{"formula": "TaNb2Au6In3", "sg": "Cmmm, orthorhombic", "xc": "r²SCAN+D3(BJ)+SOC", "DOS within ~0.4 eV of E_F [states/eV per atom]": 0.413}